Formula; Space group; Case; Theory; Remark; Result
baddeleyite-type HfO₂; -; La_Hf-Y_Hf complex, charge -1, spin 1/2, about C1 symmetry, nucleus: Hf with 7 O at 2.04 to 2.22 Å, 3.0 Å from the atom with the most spin; HSE06; this charge is never the stable one; "atomic spin population (Voronoi partitioning) -0.005 electrons; d contribution to the site's PAW-sphere spin magnetisation -0.004 electrons"
4H-SiC; -; Ga_Si-Mg_Si complex, 4H polytype, charge 0, spin 3/2, on the hexagonal site of Si and the quasi-cubic site of Si, about Cs symmetry, nucleus: Si with 4 C at 1.86 to 1.88 Å, 3.89 Å from the atom with the most spin, mean of 2 alike; HSE06; -; "atomic spin population (Voronoi partitioning) 0.007 electrons; s contribution to the site's PAW-sphere spin magnetisation -0.003 electrons; atomic p spin population ρ_p (PAW sphere) -0.005 electrons; d contribution to the site's PAW-sphere spin magnetisation 0.011 electrons"
diamond cubic Si; Fd-3m; In on Si's site next to Pt on Si's site, charge 0, spin 1/2, about Cs symmetry, nucleus: Si with 3 Si at 2.32 to 2.34 Å and 1 In at 2.54 Å, 6.22 Å from the atom with the most spin; DD-PBE0 on HSE06 geometries; -; atomic spin population (Voronoi partitioning) 0.051 electrons